DFT results

r2SCAN gives rhombohedral Sr3TeO6 in R-3 a hole mass (in the ab plane) of 4.1 m_e and a hole mass (along c) of 5.5 m_e.

r²SCAN+U gives monoclinic NiCaF5 in C2/c a hole mass (along c) of 1.2 m_e and a hole mass (along b) of 4.0 m_e.